Computed values

Task: estimate the r2SCAN+rVV10 with HSE06 band edges result for Na(110) on HfO2(001) (baddeleyite structure).
Answer: n-type SBH 0.968 eV

Q: What does r2SCAN+rVV10 with HSE06 band edges give for a hexagonal BaTiSi3O9(0001)/cubic PbS(110) junction?
A: The band offset VBM(film) − VBM(substrate) is -3.34 eV and the band offset CBM(film) − CBM(substrate) is 1.28 eV.

Task: estimate the r2SCAN+rVV10 result for cubic GaAs(110) with a tetragonal AgAlTe2(101) overlayer.
Answer: interface separation energy 0.544 J m-2, shortest interatomic distance across the interface 2.48 Å and interface dipole Δ 0.0599 eV

Task: estimate the r2SCAN+rVV10 result for orthorhombic CoGe2(201) with a cubic Cs(110) overlayer.
Answer: interface separation energy 0.930 J m-2, shortest interatomic distance across the interface 3.45 Å and work function difference (film minus the substrate) -2.76 eV

Task: estimate the r2SCAN result for B1 BaO.
Answer: work of adhesion at the interface with Ag(001) calculated with the r2SCAN functional 0.38 J m-2

Task: estimate the r2SCAN+rVV10 result for TiN(001) on Ti-ended Ti2AlN(0001) (211 MAX structure).
Answer: work of interfacial separation per unit area 3.13 J m-2, work of adhesion (limited to the metal's work of cohesion) 3.13 J m-2, contact angle 41.0 degrees and interface distance d_int 2.08 Å

Q: What does r2SCAN+rVV10 give for bilayer Pt2SbTe2 (remark: this method failed a lab check: work of separation)?
A: The separation work is 0.563 J m-2.

Q: What does r2SCAN+rVV10 give for cubic Cu(111) with a cubic LaPb3(111) overlayer, fit 2?
A: The interface separation energy is 2.06 J m-2, the shortest interatomic distance across the interface is 2.75 Å and the work function difference (film minus the substrate) is -1.27 eV.